rhombohedral MgV(CO3)2 (R-3) was studied in r²SCAN+U and HSE06, where its highest polar longitudinal frequency equals 1590 cm-1.
Within r²SCAN and r²SCAN+rVV10, orthorhombic ordered Hg0.25Cd0.75Se (Pmn21) is found to have a highest polar longitudinal frequency of 201 cm-1.
Within r²SCAN, half-Heusler TiNiGe (F-43m) is found to have a highest polar longitudinal frequency of 328 cm-1.
cubic HfV2O7 (Pa-3) was studied in r²SCAN, where its highest polar longitudinal frequency equals 1031 cm-1.
Within r²SCAN, monoclinic CaAl2SiO6 (C2) is found to have a highest polar longitudinal frequency of 1074 cm-1.
monoclinic Ca2InRuO6 (P21/c) was studied in r²SCAN and HSE06, where its highest polar longitudinal frequency equals 737 cm-1.
monoclinic Tl2Hg2PdCl8 (C2/m) was studied in r²SCAN and r²SCAN+rVV10, where its highest polar longitudinal frequency equals 347 cm-1.
Within r²SCAN, BeCdSi2As4 (I-4) is found to have a highest polar longitudinal frequency of 478 cm-1.
Within r²SCAN+U and HSE06, trigonal AgCoInF6 (P-31c) is found to have a highest polar longitudinal frequency of 499 cm-1.
cubic Ca4Ta6O19 (I23) was studied in r²SCAN, where its highest polar longitudinal frequency equals 818 cm-1.
Within r²SCAN, trigonal CaBe2P2 (P-3m1) is found to have a highest polar longitudinal frequency of 569 cm-1.
tetragonal FeSc(AsO4)2 (I-4m2) was studied in r²SCAN+U and HSE06, where its highest polar longitudinal frequency equals 962 cm-1.